Calculated properties

We ran r2SCAN-D4//ωB97X-D3(BJ) on dissociative electron capture by GeF₂(OH)₂ in the gas phase giving GeF₂(OH) + OH⁻ (remark: not checked against measurements) and found that its thermodynamic threshold (T = 0 K) is 2.62 eV.